Calculated properties

Within DFT-r2SCAN, Ba₂CuSn₂F₁₄ (space group C2/c, #15) is found to have a saturation magnetization of 0.040 T. Within DFT-r2SCAN, Mg2Pd8Se (space group Immm) is found to have a ⟨V_Bader⟩(Mg) of 5.4 Å³, a ⟨V_Bader⟩(Pd) of 18.5 Å³ and a ⟨V_Bader⟩(Se) of 15.1 Å³. Fe₃Ir (space group P4/mmm, #123) was studied in DFT-r2SCAN, where its lightness (L*) equals 79, its redness (a*) equals 0.00, its yellowness (b*) equals 2 and its C* value in CIELAB color space equals 2. Ru₅Rh₃ (space group Pmm2, #25) was studied in DFT-r2SCAN, where its width of the energy range where the principal components of Re ε differ in sign equals 0.00 eV and its average imaginary part of the interband relative permittivity (800–2500 nm) equals 79. LiTaF₆ (space group R-3, #148) was studied in DFT-r2SCAN, where its cohesive energy Ec including the spin-orbit interaction equals 5.29 eV atom⁻¹. Cs4Mo5O15(P2O7) (space group C2221) was studied in r2SCAN with spin–orbit coupling, where its spin splitting ΔEVB equals 0.00 meV and its conduction-band spin splitting equals 0.00 meV. Within DFT-HSE06, KNaTl2O2 (space group Cm) is found to have a calculated E_gap of 1.7 eV. Within DFT-r2SCAN, Sr₂Cu₅Zn₅ (space group Pmmm, #47) is found to have an elastic stiffness constant C11 of 140 GPa, an elastic stiffness constant C12 of 67.6 GPa, an elastic stiffness constant C13 of 59.9 GPa, an elastic stiffness constant C22 of 112 GPa, an elastic stiffness constant C23 of 49.0 GPa and an elastic stiffness constant C33 of 107 GPa.